Computed values

[HSE] TlP₆Cl (Cm): theoretical least direct gap = 1.75 eV
[r²SCAN] rutile (TiO₂): theoretical least direct gap = 2.22 eV [measured: smallest direct gap 3.2 eV (rutile)]
[HSE] LuLaO₃ (R3c): theoretical least direct gap = 5.90 eV, density = 7.96 g/cm³, energy above competing phases = 17 meV/atom [measured: LuLaO3 (perovskite, Pnma): optical gap 5.6 eV]
[HSE] Ba2LuSbO6 (Fm-3m): theoretical least direct gap = 5.41 eV